Computed values

At the B3LYP-D4/C-PCM with 12 explicit outer waters level, [Cu(C$_2$H$_7$O$_7$P$_2$)(H$_2$O)$_4$]⁺(aq) (octahedral, doublet, ligand bound by 1 alcohol OH and 1 phosphoryl O, protonated at coordinated alcohol O and phosphoryl O ×3; ligand, in any protonation state: 1-hydroxyethane-1,1-diphosphonate) (remark: a structure keeps a stray imaginary mode) shows a mean length of the Cu–O bonds to the ligand's phosphoryl donors of 1.993 Å, a mean bond length from Cu to the ligand's alcohol OH of 2.402 Å, a mean Cu–O(aqua) distance of 2.108 Å, a number of hydrogen bonds donated to outer-sphere water molecules of 10 and a number of hydrogen bonds accepted from outer-sphere water molecules of 6.